Simulation summary

We ran vdW-DF2 on InGa₂AlP₂As₂ in Fmm2, #42 and found that its energy of mixing from Ga3AlP2As2 and In3AlP2As2 in the Fmm2 structure is 8.372 meV/atom.